Simulation summary

Within PBEsol, MoHfSi in #62 ((001) in-plane biaxial strain of +1.5%) is found to have a d_max from Si to its first coordination shell of 2.869 Å and a strain along the (001) plane normal of -0.941 %. Zn2MgNi in #123 (lattice fixed to that of NiHgZn2) was studied in PBE, where its frequency of the lowest Γ-point optical mode (negative values denote imaginary frequencies) equals 113.2 1/cm. Ge5Si3 in P3m1 (at 2 GPa) was studied in Tersoff (force field), where its mean atomic volume equals 21 A^3/atom. B32 InLi was studied in WC, where its DOS near E_F (about ±0.2 eV) equals 0.206 states/eV per atom and its average v_F equals 6.357 10⁵ m/s.